Cu2AlBS4 (space group I-4) / r2SCAN meta-GGA (remark: signs depend on the cell's orientation) / second-harmonic coefficient (d31) -5.95 pm/V / second-harmonic coefficient (d14) -2.77 pm/V
CdZn<sub>2</sub>O<sub>3</sub> (space group #9) / GW (G0W0 from r2SCAN) / calculated band gap 1.96 eV
P3121 GeO2(10-10) on Fd-3m ZnGa2O4(111) / r2SCAN+rVV10 / interface dipole 1.74 eV
Cu2HgSnTe3S (space group No. 8) / GW (G0W0 from HSE06) / calculated least direct gap 0.52 eV
Cs<sub>2</sub>AgVS<sub>4</sub> (space group #70), structure from r2SCAN with the rVV10 vdW correction / an optimally tuned hybrid with spin-orbit coupling / calculated band gap 3.24 eV
amorphous Sb17As11Se61S11 / r2SCAN+rVV10 / mean coordination 2.290 / formation energy -0.059 eV/atom
C<sub>17</sub>H<sub>15</sub>ClO (space group #2) / r2SCAN+rVV10 shifted to the HSE06 gap / calculated onset above band gap 0.24 eV
YAuSnTe<sub>3</sub> (space group #11) / r2SCAN+rVV10 / field gradient Vzz (Au) -7.70 ×10²¹ V/m² / field gradient's asymmetry (Au) 0.70 / quadrupole coupling size (Au) 102 MHz / highest NQR line (Au) 54.9 MHz
β-tricalcium dinitride, S<sub>N</sub>, in the growth regime where the defect forms most readily / r2SCAN with HSE06 band edges (remark: further charges may be stable) / formation energy with Fermi level in mid gap 0.29 eV
CoIr (space group #62), recoil-free γ-ray resonance absorption by iridium-193 / r2SCAN meta-GGA / quadrupole splitting (Ir) 0.45 mm/s / field gradient Vzz (Ir) 2.88 ×10²¹ V/m² / field gradient's asymmetry (Ir) 0.14
Hf<sub>2</sub>Mn<sub>2</sub>Al (space group #127) / r2SCAN + spin-orbit coupling / orbital moments (spins along c, Hf) -0.029 μB / orbital moments (spins along c, Mn) -0.008 μB / orbital moments (spins along c, Al) -0.010 μB / orbital moments (spins along a, Hf) -0.023 μB / orbital moments (spins along a, Al) -0.003 μB
Rb3MnH6 (space group Fm-3m) / r2SCAN meta-GGA / energy above hull 19 meV/atom
AgScS<sub>2</sub> (space group #164) / r2SCAN + spin-orbit coupling (remark: The undoped crystal's own electrons and holes change the coefficient by 10 μV/K or more up to 10¹⁸ per cm³ at 900 K, and the second set's often at heavier doping and lower temperature too. Those values hang on the gap, and on giving electrons and holes the same relaxation time. r2SCAN usually makes a gap too narrow. HSE06 gives these bands a gap of 1.91 eV) / undoped Seebeck coefficient (a, 600 K) 21 μV/K / undoped Seebeck coefficient (c, 600 K) 440 μV/K
In4Sb2S9 (space group P-3c1), holes / r2SCAN + spin-orbit coupling (remark: The undoped crystal's own electrons and holes change the coefficient by 10 μV/K or more up to 10¹⁸ per cm³ at 900 K, and the second set's often at heavier doping and lower temperature too. Those values hang on the gap, and on giving electrons and holes the same relaxation time. r2SCAN usually makes a gap too narrow. HSE06 gives these bands a gap of 1.43 eV) / Seebeck coefficient at 900 K (doping 1e+18 per cm³) 321 μV/K / Seebeck coefficient at 900 K (doping 1e+19 per cm³) 524 μV/K / Seebeck coefficient at 900 K (doping 1e+20 per cm³) 333 μV/K / Seebeck coefficient at 900 K (doping 1e+21 per cm³) 129 μV/K
LiTl<sub>3</sub>Np<sub>2</sub>S<sub>6</sub> (space group #12), recoil-free γ-ray resonance absorption by neptunium-237 / r2SCAN+rVV10 / isomer shift against NpAl2 (Np) -4 mm/s
HgZn<sub>3</sub>(CO<sub>3</sub>)<sub>4</sub> (space group #155) / r2SCAN meta-GGA / field gradient Vzz (Hg) -6.61 ×10²¹ V/m² / field gradient's asymmetry (Hg) 0.00 / quadrupole coupling size (Hg) 61.9 MHz / highest NQR line (Hg) 30.9 MHz
La2GeSi (space group C2/m) / r2SCAN meta-GGA / magnetic moment 0.00 μB/atom
wolframite indium orthoniobate, F<sub>O</sub>, 4g (0.24, 0.12, 0.6) / r2SCAN with HSE06 band edges (remark: further charges may be stable) / transition level below conduction band (+1/0) 0.81 eV
AlInAs<sub>2</sub>(001) [zincblende (100)] on a MgSiAs<sub>2</sub>(001) substrate, coincidence cell 2 / r2SCAN+rVV10 / interface dipole 0.25 eV
ZrMnAl<sub>5</sub> (space group #123) / r2SCAN + spin-orbit coupling / orbital moments (spins along c, Mn) 0.023 μB / orbital moments (spins along a, Mn) 0.024 μB
alpha-PbO2-type tin(IV) oxide, v<sub>Sn</sub>, in the growth regime where the defect forms most readily / r2SCAN with HSE06 band edges / formation energy with Fermi level at valence band top (charge +4) 3.92 eV / formation energy with Fermi level at valence band top (charge +3) 4.43 eV
alpha-BaSn(PO<sub>4</sub>)<sub>2</sub>, Sb<sub>Sn</sub>, in the growth regime where the defect forms most readily / r2SCAN with HSE06 band edges / formation energy with Fermi level at valence band top (charge 0) 0.99 eV
ordered FeGa<sub>0.5</sub>Al<sub>0.5</sub> (space group #123) / r2SCAN meta-GGA / mean Bader charge (Fe) -0.39 e / mean Bader charge (Ga) -0.41 e / mean Bader charge (Al) 1.20 e
MgIrGe (space group #129) / r2SCAN meta-GGA / quadrupole coupling size (Ir) 111 MHz / highest NQR line (Ir) 55.7 MHz